Computed values

crystal & space group & functional & result \\
\hline
C11H13ClN2O & P-1 & r²SCAN+rVV10 & elastic stiffness constant C$_{44}$ 4.5 GPa; elastic stiffness constant C$_{55}$ 3.6 GPa; elastic stiffness constant C$_{66}$ 1.5 GPa; elastic stiffness constant C$_{14}$ -0.6 GPa; elastic stiffness constant C$_{15}$ -1.1 GPa; elastic stiffness constant C$_{16}$ -0.6 GPa \\
In$_{2}$Au$_{4}$Rb & I4/mcm & r2SCAN & formation energy per atom -0.31 eV atom⁻¹ \\
Rh$_{2}$SrSiAs & I4mm & r2SCAN & interband ε$_{2}$ at 3 eV 10; interband ε$_{2}$ at 5 eV 6.2 \\
ytterbium(II) iodide & P-3m1 & r²SCAN+rVV10 & 5d-projected electron count per Yb site in the occupied bands 1.5; 4f-projected electron count per Yb site in the occupied bands 13.9; centre of gravity of the occupied Yb 4f states with respect to the top of the valence band -0.10 eV; 5p-projected electron count per I site in the occupied bands 5.2; centre of gravity of the occupied I 5p states with respect to the top of the valence band -4.45 eV \\